half-Heusler BiPdGd / DFT-r2SCAN / modulus of rigidity (G): 40 GPa / Young's modulus of elasticity: 104 GPa; vs measured: Young's modulus = 102 GPa (half-Heusler, polycrystal, spark plasma sintered, PEM)
Zn2SrN2 (P-3m1) / TASK / computed offset of the lowest direct gap above the band gap from the TASK meta-GGA: 0.00 eV
NbFe3Ba3Si2O14 (P321) / r2SCAN+U / atomic volume: 14.5 Å³ per atom
Pd3NiSi4 (P2_1/m) / DFT-r2SCAN / ρph(300 K) along the best-conducting direction (r2SCAN): 13.80 micro-ohm cm